Simulation summary

| Crystal | System | Functional | Remark | Result |
|---|---|---|---|---|
| boron-doped Hf0.5Zr0.5O2, antipolar orthorhombic phase (Pbca), 6.25% of cation sites doped, 1.56% of oxygen sites vacant as compensation | fully relaxed, single Hf15Zr15B2O63 SQS | r2SCAN+rVV10 | - | effective coordination number of B 3.0; mean interatomic distance from B to its bonded neighbors 1.388 Å; effective coordination number of Hf 6.6; mean interatomic distance from Hf to its bonded neighbors 2.123 Å; effective coordination number of Zr 6.7; mean interatomic distance from Zr to its bonded neighbors 2.144 Å |
| tetragonal (P42/nmc) HfO2 with B on 12.5% of the cation sites and compensating vacancies on 3.12% of the O sites | stress-free, one quasi-random Hf28B4O62 cell | r2SCAN+rVV10 | the tetragonal cell is distorted, and is tetragonal only on average | effective coordination number of B 3.4; mean interatomic distance from B to its bonded neighbors 1.465 Å; effective coordination number of Hf 6.1; mean interatomic distance from Hf to its bonded neighbors 2.102 Å; effective coordination number of O 2.7; mean interatomic distance from O to its bonded neighbors 1.960 Å |
| anatase cell of 8 TiO2 units with 1 B and 1 Ta occupying Ti positions | most favorable arrangement found, P1 symmetry, no external stress | r2SCAN+rVV10 | not checked against measurements | effective coordination number of B 3; maximum displacement of boron atoms from their ideal sites 1.13 Å; ⟨Ta–X⟩ bond length 1.954 Å; smallest nearest-neighbor distance around Ta 1.860 Å; effective coordination number of Ta 5.6; maximum displacement of tantalum atoms from their ideal sites 0.15 Å |
| boron-doped Hf0.5Zr0.5O2, antipolar orthorhombic phase (Pbca), 12.5% of cation sites doped, 3.12% of oxygen sites vacant as compensation | fully relaxed, single Hf14Zr14B4O62 SQS | r2SCAN+rVV10 | - | effective coordination number of B 3.0; mean interatomic distance from B to its bonded neighbors 1.386 Å; effective coordination number of Hf 6.6; mean interatomic distance from Hf to its bonded neighbors 2.122 Å; effective coordination number of Zr 6.5; mean interatomic distance from Zr to its bonded neighbors 2.136 Å |
| polar orthorhombic (Pca21) ZrO2 with B on 6.25% of the cation sites and compensating vacancies on 1.56% of the O sites | fully relaxed, single Zr30B2O63 SQS | r2SCAN+rVV10 | - | effective coordination number of B 3.0; mean interatomic distance from B to its bonded neighbors 1.395 Å; effective coordination number of Zr 6.6; mean interatomic distance from Zr to its bonded neighbors 2.139 Å; effective coordination number of O 3.1; mean interatomic distance from O to its bonded neighbors 2.064 Å |
| rutile cell of 12 TiO2 formula units with 2 Ti replaced with B and 1 O atom removed | most favorable arrangement found, P1 symmetry, no external stress | r2SCAN+rVV10 | not checked against measurements; the rutile cell is partly reconstructed; the rutile cell can't hold a distortion that may lower it | effective coordination number of B 3.4; maximum displacement of boron atoms from their ideal sites 1.65 Å; maximum displacement of oxygen atoms from their ideal sites 0.48 Å |